{"compound": "CGa2Mn2Sc2(010) slab", "space_group": "C2/m, monoclinic", "system": "film 8.2 angstroms in thickness", "method": "HSE06", "remark": "doubtful: it includes the strain energy of another functional's geometry", "surface energy [J/m2]": 0.14}
{"compound": "yttrium triiodide", "system": "sheet", "method": "HISS", "ionisation energy [eV]": 6.69}
{"compound": "CsLiMgS2", "space_group": "I-4m2, tetragonal", "system": "neutral interstitial Cs (Cs_{i}), 25 atoms/cell", "method": "HSE06", "calculated maximum gap around the Fermi energy [eV]": 4.002, "calculated occupied-unoccupied gap [eV]": 0.000}
{"compound": "Ca6OSn2", "space_group": "P-3m1, trigonal", "method": "r2SCAN", "cell parameter a [Å]": 6.937, "unit-cell parameter c [Å]": 5.694, "D_calc [g/cc]": 3.457, "average nearest-neighbor distance [Å]": 2.632, "shortest interatomic contact [Å]": 2.394}
{"compound": "AlB2-type titanium diboride(10-11) slab", "space_group": "P6/mmm, hexagonal", "system": "film 12.1 angstroms in thickness", "method": "r2SCAN", "density of electronic states g(E) within roughly 0.2 eV on either side of the Fermi level [states/eV per atom]": 0.235}
{"compound": "NbAu2Zn3", "space_group": "P4/mmm", "system": "(101) surface, 5.5 Å film", "method": "PBEsol", "surface energy [J/m2]": 1.43}
{"compound": "Al4Co3", "space_group": "C2/m, monoclinic", "method": "r2SCAN", "density of electronic states g(E) within roughly 0.4 eV on either side of the Fermi level [states/eV per atom]": 0.666}
{"compound": "AsPd3", "space_group": "P1, triclinic", "system": "neutral As antisite on the Pd site (As_{Pd}) (14-fold site), 32 atoms/cell", "method": "r2SCAN", "mean radial displacement of the defect's first coordination shell (positive outward) [Å]": 0.030, "largest displacement magnitude among host-lattice atoms [Å]": 0.300}
{"compound": "Co3GaSc2(10-10) slab", "space_group": "P6_3/mmc, hexagonal", "system": "film 8.6 angstroms in thickness", "method": "HISS", "density of electronic states g(E) within roughly 0.2 eV on either side of the Fermi level [states/eV per atom]": 0.369, "DOS spin polarization near EF [%]": -1.86, "largest local magnetic moment (spin contribution) [Bohr magnetons]": 1.993}
{"compound": "At4Ba4Pb(110) slab", "space_group": "C2/m, monoclinic", "system": "film 9.6 angstroms in thickness", "method": "N12-SX", "remark": "doubtful: it includes the strain energy of another functional's geometry", "surface energy [J/m2]": 0.34}
{"compound": "TiCu2Al", "space_group": "Fm-3m", "system": "Ga substituting for Al, 1 in 8", "method": "r2SCAN", "cell parameter a [Å]": 5.979, "doped-site bond distance d_avg, averaged over the 8 nearest neighbours [Å]": 2.604, "atomic volume change ΔΩ/Ω0 [%]": -0.113}
{"compound": "zinc metavanadate", "space_group": "Amm2, orthorhombic", "system": "neutral interstitial Zn (Zn_{i}), pure-element reservoirs, 36-atom supercell", "method": "HSE06", "remark": "doubtful: it includes the strain energy of another functional's geometry", "ΔEf [eV]": -2.66}
{"compound": "La2SnI2", "space_group": "P-3m1", "system": "neutral Ar interstitial, 35-atom cell", "method": "HSE06+D3(BJ)", "calculated maximum gap around the Fermi energy [eV]": 0.443, "calculated occupied-unoccupied gap [eV]": 0.443}
{"compound": "CoFe9Pt2", "space_group": "P4/mmm, tetragonal", "system": "Ag-on-Fe substitution (Ag_{Fe}) (site 3 of 4), 1 of 18 replaced", "method": "TM", "density of electronic states g(E) within roughly 0.4 eV on either side of the Fermi level [states/eV per atom]": 0.681, "DOS spin polarization near EF [%]": -44.09, "M_tot per cell [Bohr magnetons]": 51.13, "largest local magnetic moment (spin contribution) [Bohr magnetons]": 2.899}
{"compound": "Pt4Se10Sn", "space_group": "P-3m1, trigonal", "system": "neutral interstitial Pt (Pt_{i}), 45 atoms/cell", "method": "TASK", "remark": "doubtful: the cells may differ in a second way, such as a distortion that only some of them made, so their differences needn't come from the stated change", "density of electronic states g(E) within roughly 0.4 eV on either side of the Fermi level [states/eV per atom]": 0.164}
{"compound": "rhombohedral trinickel carbide", "system": "F-on-C substitution (F_{C}), 1 of 8 replaced", "method": "r2SCAN", "cell parameter a [Å]": 4.588, "unit-cell parameter c [Å]": 12.84, "doped-site bond distance d_avg, averaged over the 6 nearest neighbours [Å]": 2.059, "atomic volume change ΔΩ/Ω0 [%]": 1.794}
{"compound": "Fe2Pt2Ni5", "system": "(100) film, about 12 Å thick (on the ordered crystal's own axes), with Pd for the outermost Ni", "method": "LDA", "density of electronic states g(E) within roughly 0.2 eV on either side of the Fermi level [states/eV per atom]": 1.051, "DOS spin polarization near EF [%]": -61.36, "largest local magnetic moment (spin contribution) [Bohr magnetons]": 2.814}
{"compound": "TlSe-type In0.5Ga0.5Te(100) slab", "system": "film 4.1 angstroms in thickness", "method": "r2SCAN", "average nearest-neighbor distance [Å]": 2.840, "geometric slab thickness excluding atomic radii [Å]": 2.824, "shortest interatomic contact [Å]": 2.655}
{"compound": "SnSe", "system": "Ga substituting for Sn in a sheet, 1 in 18", "method": "r2SCAN", "ionisation energy [eV]": 4.26}
{"compound": "AlCa2Zn3", "space_group": "P6_3/mmc, hexagonal", "method": "HSE06", "density of electronic states g(E) within roughly 0.4 eV on either side of the Fermi level [states/eV per atom]": 0.312}
{"compound": "As2CuY(100) slab", "space_group": "I4/mmm, tetragonal", "system": "film 7.7 angstroms in thickness", "method": "GAM", "remark": "doubtful: it includes the strain energy of another functional's geometry", "surface energy [J/m2]": 0.78}
{"compound": "MgCdZn2S4", "space_group": "Cm", "method": "HSE06", "calculated electronic band gap [eV]": 2.85}
{"compound": "Nb2O5", "space_group": "P-1", "system": "Ni substituting for Nb, 1 in 8", "method": "HSE06", "remark": "doubtful: it includes the strain energy of another functional's geometry", "substitutional energy [eV]": 10.61}
{"compound": "Mo4NbW5(110) slab", "space_group": "P4/mmm, tetragonal", "system": "film 6.7 angstroms in thickness", "method": "MACE-MPA-0 (machine-learned potential)", "surface energy [J/m2]": 3.05}
{"compound": "Cd4FeOSe2Te2", "space_group": "C2, monoclinic", "method": "SCAN+rVV10", "net magnetic moment μ [μB per atom]": 0.40}
{"compound": "Al4CoCuNi2", "space_group": "P4mm, tetragonal", "system": "neutral Co antisite on the Ni site (Co_{Ni}) (site 1 of 2), pure-element reservoirs, 32-atom supercell", "method": "PBEsol", "ΔEf [eV]": 0.16}
{"compound": "L12 Pd3Ti", "system": "Pt-on-Pd substitution (Pt_{Pd}), dopant: Pt, 4.17%", "method": "SOGGA", "density of electronic states g(E) within roughly 0.4 eV on either side of the Fermi level [states/eV per atom]": 0.840}
{"compound": "gamma-trititanium pentaoxide", "space_group": "C2/c, monoclinic", "system": "W-on-Ti substitution (W_{Ti}) (site 1 of 2), dopant: W, 16.7%", "method": "HSE12", "remark": "doubtful: a missing or small moment may come from starting with too little spin, or none", "density of electronic states g(E) within roughly 0.4 eV on either side of the Fermi level [states/eV per atom]": 0.027}
{"compound": "CuKS3Th", "space_group": "Cmcm, orthorhombic", "system": "neutral Cu-site vacancy (V_{Cu}), pure-element reservoirs, 36-atom supercell", "method": "PBEsol", "ΔEf [eV]": 1.65}
{"compound": "AsNaS2(001) slab", "space_group": "C2/c, monoclinic", "system": "film 11.0 angstroms in thickness", "method": "rSCAN", "ionisation energy [eV]": 5.36}
{"compound": "ErIr2Si2", "space_group": "I4/mmm, tetragonal", "system": "neutral Er-site vacancy (V_{Er}), pure-element reservoirs, 25-atom supercell", "method": "PET-OMat-S (machine-learned potential)", "ΔEf [eV]": 3.91}
{"compound": "As3Ir4La2Mn", "space_group": "C222, orthorhombic", "method": "PBEsol+DMFT", "remark": "not the ground state", "largest local d moment surviving at long times in the paramagnet [Bohr magnetons]": 3.461, "largest instantaneous d-electron local moment [Bohr magnetons]": 3.642}